First-principles data

Calculations on gaseous Ru(CO)(PH3)⁺ (doublet, cation of: carbonyl(phosphine)ruthenium) with ωB97X-D3(BJ) yield a charge on the Ru atom from Hirshfeld population analysis (HPA) of 0.55 e, a charge on the carbonyl ligand from Hirshfeld population analysis of 0.04 e, a Hirshfeld partial charge on the phosphine ligand of 0.41 e, an integrated spin density on the Ru atom (Hirshfeld partitioning) of 0.99, an integrated spin density on the CO ligand (Hirshfeld partitioning) of 0.00 and a Hirshfeld fragment spin of the phosphane ligand of 0.01.
With ωB97X-D3(BJ), we obtain for gaseous Ru(PhEt)(dmbd)⁻ (doublet, anion of: (2,3-dimethylbutadiene)(ethylbenzene)ruthenium) (remark: the ion is at best metastable) a charge on the Ru atom from Hirshfeld population analysis (HPA) of 0.35 e, a Hirshfeld charge on the ethylbenzene ligand of -0.67 e, a Hirshfeld charge on the 2,3-dimethylbutadiene ligand of -0.68 e, an integrated spin density on the Ru atom (Hirshfeld partitioning) of 0.14, a Hirshfeld spin population on the ethylbenzene ligand of 0.79 and a Hirshfeld spin population on the 2,3-dimethylbutadiene ligand of 0.07.
Calculations on gaseous RuCp(allyl)⁻ (doublet, anion of: (allyl)(cyclopentadienyl)ruthenium) with ωB97X-D3(BJ) yield a charge on the Ru atom from Hirshfeld population analysis (HPA) of 0.22 e, a net Hirshfeld charge on the C₅H₅ ligand of -0.57 e, a Hirshfeld fragment charge q(allyl) of -0.65 e, an integrated spin density on the Ru atom (Hirshfeld partitioning) of 0.74, a total Hirshfeld spin population of the C5H5 fragment of 0.13 and a Hirshfeld spin population on the allyl ligand of 0.13.
Calculations on gaseous RuS3⁺ (doublet, rearranged, cation of: ruthenium trisulfide) with ωB97X-D3(BJ) yield a charge on the Ru atom from Hirshfeld population analysis (HPA) of 0.54 e, a lowest Hirshfeld (stockholder) charge at any one sulfur centre of 0.08 e, a most positive sulfur Hirshfeld atomic charge of 0.19 e, an integrated spin density on the Ru atom (Hirshfeld partitioning) of 1.12, a lowest Hirshfeld spin population (N_α − N_β) on one S atom of -0.47 and a maximum Hirshfeld net spin (α − β) at any one sulfur centre of 0.81.
With ωB97X-D3(BJ), we obtain for gaseous RuCp(dmpd)⁺ (doublet, cation of: (cyclopentadienyl)(2,4-dimethylpentadienyl)ruthenium) a charge on the Ru atom from Hirshfeld population analysis (HPA) of 0.48 e, a net Hirshfeld charge on the C₅H₅ ligand of 0.22 e, a Hirshfeld charge on the 2,4-dimethylpentadienyl ligand of 0.30 e, an integrated spin density on the Ru atom (Hirshfeld partitioning) of 0.74, a total Hirshfeld spin population of the C5H5 fragment of 0.09 and a Hirshfeld spin population on the 2,4-dimethylpentadienyl ligand of 0.18.
Calculations on gaseous RuI2⁺ (sextet, cation of: ruthenium diiodide) with ωB97X-D3(BJ) (remark: a ground state's spin is unsure) yield a charge on the Ru atom from Hirshfeld population analysis (HPA) of 0.64 e, a net charge on each I atom from Hirshfeld population analysis of 0.18 e, an integrated spin density on the Ru atom (Hirshfeld partitioning) of 3.53 and a Hirshfeld spin on each I of 0.73.
Calculations on gaseous Ru(EtCp)Et(CO)2⁻ (doublet, anion of: dicarbonyl(ethyl)(ethylcyclopentadienyl)ruthenium) with ωB97X-D3(BJ) yield a charge on the Ru atom from Hirshfeld population analysis (HPA) of 0.32 e, a net Hirshfeld charge on the ethylcyclopentadienyl (EtCp) ligand of -0.42 e, a Hirshfeld fragment charge of C2H5 of -0.29 e, a least positive Hirshfeld partial charge among the CO ligands of -0.35 e, a Hirshfeld charge of the most positive CO ligand of -0.25 e and an integrated spin density on the Ru atom (Hirshfeld partitioning) of 0.32.
With ωB97X-D3(BJ), we obtain for gaseous Ru(CO)3(NMe3)⁻ (doublet, anion of: tricarbonyl(trimethylamine)ruthenium) a charge on the Ru atom from Hirshfeld population analysis (HPA) of 0.06 e, a least positive Hirshfeld partial charge among the CO ligands of -0.38 e, a Hirshfeld charge of the most positive CO ligand of -0.35 e, a Hirshfeld charge on the trimethylamine ligand of 0.04 e, an integrated spin density on the Ru atom (Hirshfeld partitioning) of 0.44 and a lowest Hirshfeld spin population among the carbonyl ligands of 0.11.
Calculations on gaseous RuHF2 (name: difluorohydridoruthenium) with ωB97X-D3(BJ) yield a charge on the Ru atom from Hirshfeld population analysis (HPA) of 0.65 e, a charge on the H atom from Hirshfeld population analysis (HPA) of -0.04 e, a net charge on each F atom from Hirshfeld population analysis of -0.30 e, an integrated spin density on the Ru atom (Hirshfeld partitioning) of 2.61, an integrated spin density on the H atom (Hirshfeld partitioning) of -0.01 and a Hirshfeld spin on each F of 0.20.
With ωB97X-D3(BJ), we obtain for gaseous Ru(allyl) (name: (allyl)ruthenium) a charge on the Ru atom from Hirshfeld population analysis (HPA) of 0.30 e, a Hirshfeld fragment charge q(allyl) of -0.30 e, an integrated spin density on the Ru atom (Hirshfeld partitioning) of 1.01 and a Hirshfeld spin population on the allyl ligand of -0.01.
Calculations on gaseous Ru(PhEt) (name: (ethylbenzene)ruthenium) with ωB97X-D3(BJ) yield a charge on the Ru atom from Hirshfeld population analysis (HPA) of 0.19 e, a Hirshfeld charge on the ethylbenzene ligand of -0.18 e, an integrated spin density on the Ru atom (Hirshfeld partitioning) of 1.88 and a Hirshfeld spin population on the ethylbenzene ligand of 0.12.
With ωB97X-D3(BJ), we obtain for gaseous Ru(O2CH)⁻ (quintet, anion of: (formato)ruthenium) a charge on the Ru atom from Hirshfeld population analysis (HPA) of -0.35 e, a Hirshfeld charge on the formato ligand of -0.65 e, an integrated spin density on the Ru atom (Hirshfeld partitioning) of 3.86 and a Hirshfeld spin population on the formato ligand of 0.14.